Calculated properties

Crystal & Symmetry & Case & Functional & Result \\
\hline
NbZrSe2Te2 & Cm & - & HSE06+D3(BJ) & N(E) within ~0.2 eV of E$_{F}$ 0.320 states/eV per atom \\
Cr$_{2}$Sc$_{2}$CSi$_{2}$ & C2/m & pressure: 8 GPa & r²SCAN & N(E) within ~0.2 eV of E$_{F}$ 0.324 states/eV per atom \\
Ag$_{3}$W & Pm$\bar{3}$m & - & PBEsol & N(E) within ~0.2 eV of E$_{F}$ 2.112 states/eV per atom; mean magnitude of the group velocity on the Fermi surface 1.742 10⁵ m/s \\
Ni$_{2}$Ta & Fd$\bar{3}$m & - & WC & N(E) within ~0.2 eV of E$_{F}$ 1.419 states/eV per atom \\